ωB97M-V//ωB97X-D3(BJ) gives gaseous Si(NCO)4 (name: tetrakis(isocyanato)silane) a C 2p character of the added electron's orbital in the geometry-optimised anion of 29 %, an O 2p character of the added electron's orbital in the geometry-optimised anion of 23 %, a N 2p character of the added electron's orbital in the geometry-optimised anion of 19 %, a C 2s character of the added electron's orbital in the geometry-optimised anion of 16 %, a fraction of the excess-electron orbital not spanned by the occupied free-atom shells at the anion equilibrium geometry of 11 % and an RMS radius of the excess-electron orbital in the relaxed anion of 1.6 Å.

ωB97M-V//ωB97X-D3(BJ) predicts that gaseous Ni(CO)2(CNMe) (name: dicarbonyl(methyl isocyanide)nickel) has a C 2p character of the added electron's orbital in the geometry-optimised anion of 66 %, an O 2p character of the added electron's orbital in the geometry-optimised anion of 10 %, a N 2p character of the added electron's orbital in the geometry-optimised anion of 8 %, a fraction of the excess-electron orbital not spanned by the occupied free-atom shells at the anion equilibrium geometry of 10 % and an RMS radius of the excess-electron orbital in the relaxed anion of 2.4 Å.

ωB97M-V//ωB97X-D3(BJ) gives gaseous Cu(acac)(CNMe) (name: (acetylacetonato)(methyl isocyanide)copper) (remark: the ion is at best metastable) a C 2p character of the added electron's orbital in the geometry-optimised anion of 65 %, a N 2p character of the added electron's orbital in the geometry-optimised anion of 11 %, a Cu 3d character of the added electron's orbital in the geometry-optimised anion of 5 %, a fraction of the excess-electron orbital not spanned by the occupied free-atom shells at the anion equilibrium geometry of 9 % and an RMS radius of the excess-electron orbital in the relaxed anion of 2.1 Å.

ωB97M-V//ωB97X-D3(BJ) predicts that gaseous InMe2(hfac) (name: (hexafluoroacetylacetonato)dimethylindium) has a C 2p character of the added electron's orbital in the geometry-optimised anion of 62 %, an O 2p character of the added electron's orbital in the geometry-optimised anion of 28 %, a F 2p character of the added electron's orbital in the geometry-optimised anion of 5 %, a fraction of the excess-electron orbital not spanned by the occupied free-atom shells at the anion equilibrium geometry of 4 % and an RMS radius of the excess-electron orbital in the relaxed anion of 2.0 Å.

ωB97M-V//ωB97X-D3(BJ) gives gaseous Ni(CO)3(py) (name: tricarbonyl(pyridine)nickel) a C 2p character of the added electron's orbital in the geometry-optimised anion of 69 %, a N 2p character of the added electron's orbital in the geometry-optimised anion of 26 % and an RMS radius of the excess-electron orbital in the relaxed anion of 2.1 Å.